DFT-r2SCAN gives a Zn atom (bonded to 4 O; 3.81 Å from the defect) at an O vacancy (charge 0; the missing O was bonded to 1 In, 1 Ga and 1 Zn; nearest metals In at 1.6 Å, Ga at 1.7 Å, Zn at 2.2 Å, Zn at 3.0 Å and Ga at 3.6 Å) in InGaZnO4 in the amorphous phase (remark: not checked against measurements; a learned potential made the glass; with the core hole its sign may differ) an initial-state ΔBE(Zn 1s) vs. the Zn mean in the defect-free film of 0.10 eV and an initial-state Zn 1s core-level binding energy shift relative to the same atom in the defect-free structure of 0.08 eV.